Simulation summary

Calculations on an O atom (bonded to 1 Ga and 3 Zn; 3.56 Å from the defect) at an O vacancy (charge +2; the missing O was bonded to 1 Ga and 3 Zn; nearest metals Zn at 1.8 Å, Zn at 2.3 Å, Zn at 2.3 Å, Ga at 2.3 Å and Ga at 3.2 Å) in In-Ga-Zn oxide (amorphous, 1:1:4 metal atomic ratio) with LAK on r²SCAN geometries (remark: such values missed their lab check; a learned potential made the glass; includes a lasting rearrangement of the glass) yield a ¹⁷O quadrupole coupling C_Q (eQV_zz/h) of -3.60 MHz.

Calculations on an O atom (bonded to 2 Ga and 1 Zn; 3.11 Å from the defect) at an O vacancy (charge 0; the missing O was bonded to 2 Ga and 1 Zn; nearest metals Ga at 1.5 Å, Ga at 1.8 Å, Ga at 3.2 Å, Zn at 3.3 Å and Zn at 3.4 Å) in In-Ga-Zn oxide (amorphous, 1:1:2 metal atomic ratio) with r2SCAN meta-GGA (remark: such values missed their lab check; a learned potential made the glass; includes a lasting rearrangement of the glass) yield a ¹⁷O quadrupole coupling C_Q (eQV_zz/h) of 4.47 MHz and an EFG asymmetry parameter η of 0.76.

With HSE06 on r²SCAN geometries, we obtain for an O atom (bonded to 2 Ga and 1 Zn; 3.43 Å from the defect) at interstitial H (charge -1; as a hydroxyl; nearest metals Ga at 2.4 Å, Zn at 2.5 Å, Ga at 2.6 Å, Zn at 2.6 Å and Zn at 3.0 Å) in amorphous InGaZnO4 of low density (5.24 g/cm³) (remark: such values missed their lab check; a learned potential made the glass; metals trap two of the electrons, and in HSE06 such forms are almost never as stable as charge +1; includes a lasting rearrangement of the glass) a ¹⁷O quadrupole coupling C_Q (eQV_zz/h) of -4.15 MHz.

Calculations on an O atom (bonded to 3 In and 1 Zn at 2.13 to 2.19 Å) in amorphous In-Zn oxide (In:Zn = 5:1) (defect-free, quenched sample 2) with r2SCAN meta-GGA (remark: such values missed their lab check; a learned potential made the glass) yield a ¹⁷O quadrupole coupling C_Q (eQV_zz/h) of 3.11 MHz and an EFG asymmetry parameter η of 0.55.

With LAK on r²SCAN geometries, we obtain for an O atom (bonded to 3 In; 3.25 Å from the defect) at an O vacancy holding one H (charge -1; as H on metal; the missing O was bonded to 1 In and 2 Ga; nearest metals Zn at 1.7 Å, In at 1.8 Å, In at 2.3 Å, In at 2.4 Å and Ga at 3.5 Å) in In-Ga-Zn oxide (amorphous, 4:1:1 metal atomic ratio) (remark: such values missed their lab check; a learned potential made the glass; metals trap two of the electrons, and in HSE06 such forms are almost never as stable as charge +1) a ¹⁷O quadrupole coupling C_Q (eQV_zz/h) of 4.91 MHz.

Calculations on an O atom (bonded to 3 Ga; 2.98 Å from the defect) at an O vacancy holding one H (charge +1; as H on metal; the missing O was bonded to 3 Ga; nearest metals Ga at 1.8 Å, Ga at 2.2 Å, Ga at 2.4 Å, Ga at 3.3 Å and Ga at 3.5 Å) in amorphous ternary oxide containing gallium and zinc in a mole ratio of 5 to 1 with LAK on r²SCAN geometries (remark: such values missed their lab check; a learned potential made the glass) yield a ¹⁷O quadrupole coupling C_Q (eQV_zz/h) of 5.59 MHz.

Calculations on an O atom (bonded to 2 In, 1 Ga and 1 Zn at 1.90 to 2.26 Å) in In-Ga-Zn oxide (amorphous, 2:1:2 metal atomic ratio) (quenched, defect-free, sample ID 4) with LAK on r²SCAN geometries (remark: such values missed their lab check; a learned potential made the glass) yield a ¹⁷O quadrupole coupling C_Q (eQV_zz/h) of 0.79 MHz.

With r2SCAN meta-GGA, we obtain for an O atom (bonded to 3 Ga; 2.93 Å from the defect) at an O vacancy holding one H (charge +1; as H on metal; the missing O was bonded to 2 Ga and 2 Zn; nearest metals Ga at 1.8 Å, Zn at 2.0 Å, Ga at 2.5 Å, Zn at 2.7 Å and Zn at 2.9 Å) in amorphous Ga-Zn oxide (Ga:Zn = 1:1) (remark: such values missed their lab check; a learned potential made the glass) a ¹⁷O quadrupole coupling C_Q (eQV_zz/h) of 5.29 MHz and an EFG asymmetry parameter η of 0.29.

Calculations on an O atom (bonded to 4 In; 3.36 Å from the defect) at interstitial H (charge -1; as a hydroxyl; nearest metals Zn at 2.4 Å, Ga at 2.9 Å, In at 2.9 Å, In at 2.9 Å and In at 3.0 Å) in In-Ga-Zn oxide (amorphous, 2:1:1 metal atomic ratio) with r2SCAN meta-GGA (remark: such values missed their lab check; a learned potential made the glass; it may ionize in a larger cell; metals trap two of the electrons, and in HSE06 such forms are almost never as stable as charge +1) yield a ¹⁷O quadrupole coupling C_Q (eQV_zz/h) of 2.07 MHz and an EFG asymmetry parameter η of 0.70.

With LAK on r²SCAN geometries, we obtain for an O atom (bonded to 3 In and 1 Zn; 3.65 Å from the defect) at interstitial H (charge -1; as a hydroxyl; nearest metals Zn at 2.2 Å, Zn at 2.4 Å, In at 2.6 Å, In at 2.6 Å and In at 2.7 Å) in amorphous ternary oxide containing indium and zinc in a mole ratio of 1 to 1 (remark: such values missed their lab check; a learned potential made the glass; metals trap two of the electrons, and in HSE06 such forms are almost never as stable as charge +1; includes a lasting rearrangement of the glass; the sign means little, as η is near 1) a ¹⁷O quadrupole coupling C_Q (eQV_zz/h) of -2.18 MHz.

With LAK on r²SCAN geometries, we obtain for an O atom (bonded to 4 In at 2.09 to 2.27 Å) in amorphous In-Ga-Zn oxide (In:Ga:Zn = 10:1:1) (defect-free, quenched sample 4) (remark: such values missed their lab check; a learned potential made the glass) a ¹⁷O quadrupole coupling C_Q (eQV_zz/h) of -1.58 MHz.

Calculations on an O atom (bonded to 1 Ga and 2 Zn at 1.83 to 1.94 Å) in In-Ga-Zn oxide (amorphous, 1:2:1 metal atomic ratio) (quenched, defect-free, sample ID 4) with HSE06 on r²SCAN geometries (remark: such values missed their lab check; a learned potential made the glass) yield a ¹⁷O quadrupole coupling C_Q (eQV_zz/h) of 5.20 MHz.

With r2SCAN meta-GGA, we obtain for an O atom (bonded to 4 In at 2.09 to 2.19 Å) in In-Ga-Zn oxide (amorphous, 3:1:2 metal atomic ratio) (quenched, defect-free, sample ID 4) (remark: such values missed their lab check; a learned potential made the glass) a ¹⁷O quadrupole coupling C_Q (eQV_zz/h) of 2.28 MHz and an EFG asymmetry parameter η of 0.40.

With LAK on r²SCAN geometries, we obtain for an O atom (bonded to 2 In and 1 Zn; 3.66 Å from the defect) at an O vacancy holding two H (charge 0; as two H on metals; the missing O was bonded to 4 In; nearest metals In at 2.3 Å, In at 2.6 Å, In at 2.6 Å, In at 2.8 Å and Zn at 3.0 Å) in amorphous In-Zn oxide (In:Zn = 1:2) (remark: such values missed their lab check; a learned potential made the glass) a ¹⁷O quadrupole coupling C_Q (eQV_zz/h) of 3.26 MHz.

Calculations on an O atom (bonded to 1 In and 2 Zn; 4.00 Å from the defect) at an O vacancy holding one H (charge -1; as H on metal; the missing O was bonded to 1 In, 2 Ga and 1 Zn; nearest metals Ga at 1.3 Å, In at 1.7 Å, Zn at 2.7 Å, Ga at 3.1 Å and Zn at 3.3 Å) in In-Ga-Zn oxide (amorphous, 2:1:3 metal atomic ratio) with LAK on r²SCAN geometries (remark: such values missed their lab check; a learned potential made the glass; metals trap two of the electrons, and in HSE06 such forms are almost never as stable as charge +1) yield a ¹⁷O quadrupole coupling C_Q (eQV_zz/h) of 4.80 MHz.

Calculations on an O atom (bonded to 2 Ga and 1 Zn; 2.67 Å from the defect) at an O vacancy holding one H (charge -1; as H on metal; the missing O was bonded to 1 In and 2 Ga; nearest metals Ga at 1.8 Å, Ga at 1.8 Å, In at 2.1 Å, Ga at 3.6 Å and Ga at 3.6 Å) in In-Ga-Zn oxide (amorphous, 2:3:1 metal atomic ratio) with HSE06 on r²SCAN geometries (remark: such values missed their lab check; a learned potential made the glass; it may ionize in a larger cell; metals trap two of the electrons, and in HSE06 such forms are almost never as stable as charge +1) yield a ¹⁷O quadrupole coupling C_Q (eQV_zz/h) of 5.96 MHz.

With r2SCAN meta-GGA, we obtain for an O atom (bonded to 2 In and 1 Zn at 1.91 to 2.09 Å) in amorphous In-Ga-Zn oxide (In:Ga:Zn = 5:1:3) (defect-free, quenched sample 4) (remark: such values missed their lab check; a learned potential made the glass) a ¹⁷O quadrupole coupling C_Q (eQV_zz/h) of 4.13 MHz and an EFG asymmetry parameter η of 0.10.

With r2SCAN meta-GGA, we obtain for an O atom (bonded to 1 In, 2 Ga and 1 Zn; 2.80 Å from the defect) at an O vacancy holding one H (charge -1; as H on metal; the missing O was bonded to 2 In, 1 Ga and 1 Zn; nearest metals Ga at 2.1 Å, In at 2.1 Å, Zn at 2.4 Å, In at 2.5 Å and In at 3.6 Å) in In-Ga-Zn oxide (amorphous, 3:2:1 metal atomic ratio) (remark: such values missed their lab check; a learned potential made the glass; metals trap two of the electrons, and in HSE06 such forms are almost never as stable as charge +1; includes a lasting rearrangement of the glass) a ¹⁷O quadrupole coupling C_Q (eQV_zz/h) of 3.28 MHz and an EFG asymmetry parameter η of 0.47.

Calculations on an O atom (bonded to 1 In and 2 Ga; 2.54 Å from the defect) at an O vacancy holding one H (charge +1; as H on metal; the missing O was bonded to 1 In and 3 Ga; nearest metals Ga at 2.0 Å, In at 2.3 Å, Ga at 2.4 Å, Ga at 2.9 Å and In at 3.6 Å) in amorphous ternary oxide containing indium and gallium in a mole ratio of 1 to 5 with r2SCAN meta-GGA (remark: such values missed their lab check; a learned potential made the glass) yield a ¹⁷O quadrupole coupling C_Q (eQV_zz/h) of 4.55 MHz and an EFG asymmetry parameter η of 0.18.

Calculations on an O atom (bonded to 3 In; 2.89 Å from the defect) at an O vacancy holding one H (charge +1; as H on metal; the missing O was bonded to 3 In; nearest metals In at 2.2 Å, In at 2.2 Å, In at 2.3 Å, In at 3.8 Å and In at 3.8 Å) in a-In₂O₃ with r2SCAN meta-GGA (remark: such values missed their lab check; a learned potential made the glass) yield a ¹⁷O quadrupole coupling C_Q (eQV_zz/h) of 5.62 MHz and an EFG asymmetry parameter η of 0.29.

With r²SCAN with semicore states, we obtain for an O atom (bonded to 3 In at 2.11 to 2.22 Å) in amorphous In-Ga oxide (In:Ga = 3:1) (defect-free, quenched sample 4) (remark: such values missed their lab check; a learned potential made the glass) a ¹⁷O quadrupole coupling C_Q (eQV_zz/h) of 3.83 MHz.

With r²SCAN with semicore states, we obtain for an O atom (bonded to 3 Ga at 1.86 to 1.93 Å) in amorphous Ga2O3 (defect-free, quenched sample 1) (remark: such values missed their lab check; a learned potential made the glass) a ¹⁷O quadrupole coupling C_Q (eQV_zz/h) of 6.14 MHz.

With r2SCAN meta-GGA, we obtain for an O atom (bonded to 2 Ga and 1 Zn; 2.98 Å from the defect) at an O vacancy holding two H (charge +2; as one H on metal and a hydroxyl; the missing O was bonded to 3 Ga; nearest metals Ga at 1.6 Å, Ga at 2.0 Å, Ga at 2.7 Å, Ga at 3.4 Å and Ga at 3.4 Å) in amorphous ternary oxide containing gallium and zinc in a mole ratio of 2 to 1 (remark: such values missed their lab check; a learned potential made the glass; includes a lasting rearrangement of the glass) a ¹⁷O quadrupole coupling C_Q (eQV_zz/h) of 6.31 MHz and an EFG asymmetry parameter η of 0.12.

Calculations on an O atom (bonded to 1 Ga and 3 Zn; to 1 In, 1 Ga and 2 Zn without the defect; 3.60 Å from the defect) at interstitial H (charge -1; as a hydroxyl; nearest metals Zn at 2.4 Å, Zn at 2.5 Å, Zn at 2.6 Å, Ga at 2.6 Å and Zn at 3.0 Å) in In-Ga-Zn oxide (amorphous, 1:3:6 metal atomic ratio) with HSE06 on r²SCAN geometries (remark: such values missed their lab check; a learned potential made the glass; metals trap two of the electrons, and in HSE06 such forms are almost never as stable as charge +1; includes a lasting rearrangement of the glass) yield a ¹⁷O quadrupole coupling C_Q (eQV_zz/h) of 1.46 MHz.

Calculations on an O atom (bonded to 3 In and 1 Ga; 2.66 Å from the defect) at an O vacancy holding one H (charge +1; as H on metal; the missing O was bonded to 1 In and 3 Ga; nearest metals Ga at 1.8 Å, In at 2.0 Å, Ga at 2.5 Å, Ga at 2.7 Å and Ga at 3.0 Å) in amorphous ternary oxide containing indium and gallium in a mole ratio of 1 to 1 with LAK on r²SCAN geometries (remark: such values missed their lab check; a learned potential made the glass) yield a ¹⁷O quadrupole coupling C_Q (eQV_zz/h) of 2.33 MHz.

Calculations on an O atom (bonded to 2 In and 2 Zn at 1.97 to 2.21 Å) in amorphous ternary oxide containing indium and zinc in a mole ratio of 1 to 3 (quenched, defect-free, sample ID 2) with LAK on r²SCAN geometries (remark: such values missed their lab check; a learned potential made the glass; the sign means little, as η is near 1) yield a ¹⁷O quadrupole coupling C_Q (eQV_zz/h) of 2.43 MHz.

Calculations on an O atom (bonded to 1 Ga and 3 Zn; to 1 Ga and 2 Zn without the defect; 3.77 Å from the defect) at an O vacancy (charge 0; the missing O was bonded to 1 Ga and 3 Zn; nearest metals Zn at 1.4 Å, Ga at 1.6 Å, Zn at 2.0 Å, Zn at 2.0 Å and Ga at 3.1 Å) in amorphous In-Ga-Zn oxide (In:Ga:Zn = 1:3:2) with r2SCAN meta-GGA (remark: such values missed their lab check; a learned potential made the glass) yield a ¹⁷O quadrupole coupling C_Q (eQV_zz/h) of -3.97 MHz and an EFG asymmetry parameter η of 0.85.

With HSE06 on r²SCAN geometries, we obtain for an O atom (bonded to 3 In and 1 Ga at 1.87 to 2.32 Å) in In-Ga-Zn oxide (amorphous, 3:1:1 metal atomic ratio) (quenched, defect-free, sample ID 2) (remark: such values missed their lab check; a learned potential made the glass) a ¹⁷O quadrupole coupling C_Q (eQV_zz/h) of 2.77 MHz.